First-principles data

Calculations on CeNiGa₂ (No. 63) with r²SCAN yield an E_f of -0.64 eV/atom.